DFT results

r²SCAN run on TaFe2Al (P4/mmm), constrained to the VFe2Al lattice finished: density of states within about 0.2 eV of the Fermi level = 0.264 states/eV per atom, mean Fermi velocity = 3.037 10⁵ m/s
GGA-PBEsol run on Al3AsSb2 (Cm), constrained to the Ga3AsSb2 lattice finished: density of states within about 0.2 eV of the Fermi level = 0.387 states/eV per atom
TM run on Fe3CoPt2 (P2/m), -3.6% biaxial strain in the (010) plane, other dimensions held finished: density of states within about 0.2 eV of the Fermi level = 0.506 states/eV per atom, spin polarisation near the Fermi level = -34.78 %, largest spin moment on one atom = 2.777 μB
rMS-RPBEl run on Ru2NiPdSi2 (P4/mmm) finished: density of states within about 0.2 eV of the Fermi level = 0.792 states/eV per atom
DFT-LDA run on TiInBr6 (R-3) finished: density of states within about 0.2 eV of the Fermi level = 0.332 states/eV per atom
OFR2 run on Mo2Nb2CN (P3m1) finished: density of states within about 0.2 eV of the Fermi level = 0.519 states/eV per atom
r²SCAN run on WInO4 (Cmmm), ε = +2% along [010], all other strain components zero finished: density of states within about 0.2 eV of the Fermi level = 0.190 states/eV per atom, uniaxial stress, positive in tension = 6.203 GPa
optB88-vdW run on CoSi (C2/m) finished: density of states within about 0.2 eV of the Fermi level = 0.490 states/eV per atom
r2SCAN+SOC run on B1 YC finished: density of states within about 0.2 eV of the Fermi level = 0.796 states/eV per atom, mean Fermi velocity = 5.563 10⁵ m/s, energy relative to the Cmcm structure = -52.81 meV/atom
GGA-PBEsol run on Ti4MoCu3 (P4/mmm), -0.8% uniaxial strain along [100] finished: density of states within about 0.2 eV of the Fermi level = 1.016 states/eV per atom, spin polarisation near the Fermi level = -1.79 %, largest spin moment on one atom = 0.558 μB, energy relative to the unstrained cell = 0.349 meV/atom, uniaxial stress, positive in tension = -0.777 GPa
PBEsol+SOC run on CoNi2Pd2Cu3 (P4mm) finished: density of states within about 0.2 eV of the Fermi level = 0.927 states/eV per atom, largest spin moment on one atom = 1.878 μB, largest orbital moment on one atom, in size = 0.114 μB
r²SCAN run on TaAu8 (I4/mmm) finished: density of states within about 0.2 eV of the Fermi level = 0.370 states/eV per atom